DFT results

Q: What does MACE-MPA-0+D3(BJ) (machine-learned potential) give for CdZnTeSe (Pmm2)?
A: The alloy formation enthalpy from the P-4m2 parent compounds CdZnTe<sub>2</sub> and CdZnSe<sub>2</sub> is 18.56 meV per atom.